According to r2SCAN+rVV10, silver in an interstitial position in Mg₃CdSe₄ [P-43m] has a relaxation volume of one Ag interstitial of 23.2 Å³ and a net spin moment change of the simulation cell after inserting one silver atom of 0.00 μB.